DFT results

[revPBE] hexagonal MnNiGe (P6₃/mmc, No. 194): total magnetic moment per atom = 1.04 μB/atom
[PBE+D3(BJ)] WSSe, freestanding sheet, parallel-stacked bilayer with S in the hollow position: unit-cell parameter a = 3.218 Å, average nearest-neighbor distance ⟨dNN⟩ = 2.454 Å, thickness d from the bottommost to the topmost atom = 9.524 Å, center-to-center interlayer distance = 6.262 Å
[PBEsol] tetragonal NaAgCl₂ (P4/mmm, No. 123), 3/3 SL: formation enthalpy = -1.12 eV atom⁻¹
[PBE] trigonal LaScLu₂O₆ (P3m1, No. 156), 1/1 SL: density ρ = 7.867 g/cm^3, average nearest-neighbor distance ⟨dNN⟩ = 2.252 Å, unit-cell parameter a = 3.636 Å, c-axis lattice parameter = 11.61 Å, mean separation ⟨d⟩ between lanthanum and its 7 closest neighbors = 2.470 Å, mean separation ⟨d⟩ between scandium and its 7 closest neighbors = 2.292 Å
[HSE06@PBE] tin diselenide (SnSe₂), freestanding sheet, two monolayers in the same orientation, selenium above selenium: calculated bandgap energy = 1.27 eV
[RPBE+D3] bismuth telluride (Bi₂Te₃), freestanding sheet: E_vac − E_VBM = 5.35 eV
[PBEsol] MoWSi2C4 (P3m1), 2 + 2 superlattice: density ρ = 6.915 g/cm^3, average nearest-neighbor distance ⟨dNN⟩ = 1.927 Å, unit-cell parameter a = 3.089 Å, c-axis lattice parameter = 22.31 Å, mean separation ⟨d⟩ between tungsten and its 4 closest neighbors = 2.048 Å, mean separation ⟨d⟩ between molybdenum and its 4 closest neighbors = 2.040 Å
[PBEsol] orthorhombic TaCrP₂ (Imm2, No. 44) (remark: doubtful): total magnetic moment per atom = 0.00 μB/atom
[r²SCAN+rVV10] tungsten disulfide (WS₂), freestanding sheet, bilayer, one layer rotated by 180°, S directly above S: E_vac − E_VBM = 5.68 eV
[LDA] NbNI, freestanding sheet: density of states within about 0.2 eV of the Fermi energy = 0.557 states/eV per atom
[r2SCAN] hexagonal LuAuSn (P6₃mc, No. 186): formation enthalpy = -0.82 eV atom⁻¹
[PET-OMAD-S (machine-learned potential)] tetragonal ZrNbC₂ (P4/mmm, No. 123): formation enthalpy = -0.81 eV atom⁻¹
[rSCAN] Hf3Ta3Ti2 (Pmmm), 1 + 1 superlattice: density of states within about 0.4 eV of the Fermi energy = 1.486 states/eV per atom, electron spin polarization in an energy window around EF = 5.05 %, largest local spin magnetic moment μ_spin = 1.035 Bohr magnetons
[PBE+D3(BJ)] monoclinic Au₃CuSn₂Sb₂ (P2/m, No. 10), 1/1 SL: calculated bandgap energy = 0.00 eV
[HSE06@PBE] alpha-beryllium chloride (Ibam, No. 72): calculated bandgap energy = 7.93 eV
[PET-MAD-S 1.6 (machine-learned potential)] trigonal Zr₂Ti₂NbWN₆ (P3m1, No. 156), 1/1 SL: isotropic shear modulus μ (Hill approximation) = 92.24 GPa, aggregate Young's modulus Y (VRH) = 244.2 GPa, elastic stiffness constant C11 = 323.4 GPa, elastic stiffness constant C12 = 141.3 GPa, elastic stiffness constant C13 = 208.9 GPa, elastic stiffness constant C33 = 338.1 GPa
[PBE] orthorhombic FeCoB₂ (Pmn2₁, No. 31): total magnetic moment per atom = 0.28 μB/atom
[r2SCAN] MoWGe2Si2 (Cmmm), 1 + 1 superlattice: formation enthalpy = -0.16 eV atom⁻¹
[SevenNet-0 (machine-learned potential)] H2CaCdO2Cl2 (P3m1), 2 + 2 superlattice: formation enthalpy = -1.68 eV atom⁻¹
[HSE06+D3(BJ)] InGaS₂, freestanding sheet, bilayer, parallel stacking, S above subsurface S: calculated bandgap energy = 2.23 eV
[SCAN] cubic Be₄CuMg (F-43m, No. 216) (remark: doubtful: it includes the strain energy of another functional's geometry): formation enthalpy = -0.05 eV atom⁻¹
[r2SCAN] rhombohedral ZrNbCN (R3m, No. 160): density of states within about 0.4 eV of the Fermi energy = 0.308 states/eV per atom
[LDA] molybdenum diselenide (MoSe₂), freestanding sheet, double layer, 180° relative rotation, Se facing a hollow of the other layer: E_vac − E_VBM = 5.38 eV
[LAK] Bi₂Se₂Te, freestanding sheet, parallel bilayer, Se-on-Bi stacking: calculated bandgap energy = 1.37 eV
[HSE06] MoSSe, freestanding sheet, parallel bilayer, Se-on-Mo stacking (remark: doubtful): E_vac − E_VBM = 6.26 eV
[PBE] Sb2FeGaO6 (R3) (remark: not the ground state): V/N = 13.5 Å^3/atom
[PBE+D3(BJ)] Sb₂SeTe₂, freestanding sheet (remark: doubtful): E_vac − E_VBM = 4.89 eV
[r2SCAN] PdPtTe2Se2 (P3m1), 1 + 1 superlattice: calculated bandgap energy = 0.00 eV
[SevenNet-0 (machine-learned potential)] Ga2AlInSb4 (Pmm2), 2 + 2 superlattice: formation enthalpy = -0.14 eV atom⁻¹
[rSCAN] tetragonal Hf₃Ti (P4/mmm, No. 123): density of states within about 0.4 eV of the Fermi energy = 1.442 states/eV per atom
[PBE] CuNiInSb (Pm), 1 + 1 superlattice: V/N = 17.6 Å^3/atom
[PBEsol] CrSiMo2N4 (P-6m2), 1 + 1 superlattice: density of states within about 0.4 eV of the Fermi energy = 0.488 states/eV per atom